{"compound": "rutile TiO2 with 1 Mg for Ti and 1 W for Ti in 16 formula units", "system": "lowest arrangement found, stress-free, space group Fmm2", "method": "PBEsol", "remark": "not checked against measurements", "softest optical mode frequency at Γ (48 atoms per cell, LO-TO splitting not included) [1/cm]": 34, "highest Γ-point optical phonon frequency (48-atom cell, without LO-TO splitting) [1/cm]": 857}